C$_{12}$H$_{12}$ClNO$_{5}$ (P2$_{1}$) was studied in r2SCAN+rVV10 shifted to the HSE06 gap, where its static refractive index n(0) equals 1.70, its high-frequency relative permittivity equals 2.89, its n(589 nm) equals 1.73, its Δn(λ → ∞) equals 0.115, its optical anisotropy Δn (589 nm) equals 0.130 and its Abbe number V$_{d}$ equals 31.
Within r2SCAN shifted to the HSE06 gap, SrPrCuSe$_{2}$S (Cmcm) is found to have a static refractive index n(0) of 2.55, a high-frequency relative permittivity of 6.52, a n(589 nm) of 2.78, a Δn(λ → ∞) of 0.077, an optical anisotropy Δn (589 nm) of 0.076 and a direct absorption onset at α = 1 μm⁻¹ of 2.44 eV.
orthorhombic Be1 Hg1 Te2 (Pmc21) was studied in r2SCAN+rVV10 shifted to the HSE06 gap, where its static refractive index n(0) equals 2.97, its high-frequency relative permittivity equals 8.84, its n(589 nm) equals 3.54, its Δn(λ → ∞) equals 0.129, its optical anisotropy Δn (589 nm) equals 0.070 and its direct absorption onset at α = 1 μm⁻¹ equals 1.73 eV.
Within r2SCAN shifted to the HSE06 gap with spin–orbit coupling, Na$_{2}$BiGaBr$_{6}$ (R3) is found to have a static refractive index n(0) of 2.19, a high-frequency relative permittivity of 4.77, a n(589 nm) of 2.52, a Δn(λ → ∞) of 0.014, an optical anisotropy Δn (589 nm) of 0.037 and a direct absorption onset at α = 1 μm⁻¹ of 1.81 eV.
Within r2SCAN+U shifted to the HSE06 gap, MgFe2SnO6 (R3) is found to have a static refractive index n(0) of 2.09, a high-frequency relative permittivity of 4.37, a n(589 nm) of 2.17, a Δn(λ → ∞) of 0.054, an optical anisotropy Δn (589 nm) of 0.061 and an Abbe number V$_{d}$ of 18.
Cs4K2BiAs (P-6m2) was studied in r2SCAN shifted to the HSE06 gap with spin–orbit coupling, where its static refractive index n(0) equals 2.78, its high-frequency relative permittivity equals 7.72, its n(589 nm) equals 1.86, its Δn(λ → ∞) equals 0.074, its optical anisotropy Δn (589 nm) equals 0.303 and its direct absorption onset at α = 1 μm⁻¹ equals 0.70 eV.
Within r2SCAN+rVV10 shifted to the HSE06 gap, ScGaTe$_{3}$ (Pnma) is found to have a static refractive index n(0) of 3.02, a high-frequency relative permittivity of 9.13, a n(589 nm) of 3.56, a Δn(λ → ∞) of 0.114, an optical anisotropy Δn (589 nm) of 0.075 and a direct absorption onset at α = 1 μm⁻¹ of 1.63 eV.
C$_{16}$H$_{34}$Cu$_{2}$N$_{8}$O$_{2}$PtS$_{4}$ (P$\bar{1}$) was studied in r2SCAN+rVV10 shifted to the HSE06 gap, where its static refractive index n(0) equals 1.78, its high-frequency relative permittivity equals 3.18, its n(589 nm) equals 1.83, its Δn(λ → ∞) equals 0.195, its optical anisotropy Δn (589 nm) equals 0.220 and its Abbe number V$_{d}$ equals 24.
Mg$_{14}$TiVO$_{16}$ (P4/mmm) was studied in r2SCAN+U shifted to the HSE06 gap, where its static refractive index n(0) equals 1.78, its high-frequency relative permittivity equals 3.18, its n(589 nm) equals 1.81, its Δn(λ → ∞) equals 0.026, its optical anisotropy Δn (589 nm) equals 0.036 and its direct absorption onset at α = 1 μm⁻¹ equals 3.40 eV.
Within r2SCAN shifted to the HSE06 gap, Y$_{2}$MgZrO$_{6}$ (P2$_{1}$/c) is found to have a static refractive index n(0) of 1.96, a high-frequency relative permittivity of 3.86, a n(589 nm) of 2.00, a Δn(λ → ∞) of 0.049, an optical anisotropy Δn (589 nm) of 0.052 and an Abbe number V$_{d}$ of 46.
Within r2SCAN+U shifted to the HSE06 gap, GaTaVO6 (P42nm) is found to have a static refractive index n(0) of 2.25, a high-frequency relative permittivity of 5.06, a n(589 nm) of 2.33, a Δn(λ → ∞) of 0.049, an optical anisotropy Δn (589 nm) of 0.043 and an Abbe number V$_{d}$ of 20.
Within r2SCAN+rVV10 shifted to the HSE06 gap, Ba4GeI4 (C2/m) is found to have a static refractive index n(0) of 2.50, a high-frequency relative permittivity of 6.23, a n(589 nm) of 2.13, a Δn(λ → ∞) of 0.137, an optical anisotropy Δn (589 nm) of 0.209 and a direct absorption onset at α = 1 μm⁻¹ of 0.84 eV.